gaseous SnMe3(O2CH)⁺, doublet, cation of: (formato)trimethyltin by ωB97X-D3(BJ) -> zero-point energy correction 3.566 eV
gaseous WOS, name: oxosulfidotungsten by ωB97X-D3(BJ) (remark: a ground state's spin is unsure) -> zero-point energy correction 0.118 eV